Computed values

r2SCAN ΔSCF on r2SCAN+rVV10 geometries gives a Cl atom (bonded to Al, and to Al of the surface) of intact adsorbed AlMe2Cl on AlN (0001) face with adsorbed fluorine (F/top-layer Al atomic ratio = 0.75) (surface concentration Γ = 1.00 nm⁻²) (remark: its lab check passed, but had no case like this; the slab has an unscreened polarization field; the slab's own field lowers the top's lines by roughly 0.55 eV against the substrate's; at best metastable, as a reacted form is lower; a bond of the surface opens) a core-level Cl 2p3/2 binding energy (from the vacuum level of the adsorbate-free surface, calibrated to one measured line) of 206.22 eV.

r2SCAN+rVV10 predicts that a freestanding (100)-oriented Hf0.5Zr0.5O2 thin film 6 cation layers thick, cut from the ferroelectric orthorhombic Pca2_1 phase (polarization on c, alternating Hf and Zr layers, (1×2) cell, bare surfaces, 1 Mg-for-Hf substitution and 1 O vacancy per 51 Å² cell, dopants in the middle layers) (remark: not checked against measurements; the doped film is only metastable; includes a rearrangement of a face) has a solution energy (taking up rock-salt MgO and giving off monoclinic HfO2) of 1.575 eV per Mg.